We ran WC on triclinic ordered PdAs1.5P0.5 (P1) (remark: doubtful: it includes the strain energy of another functional's geometry) and found that its E_mix (ref. PdAs2 and PdP2, both C2/c) is 15.24 meV per atom.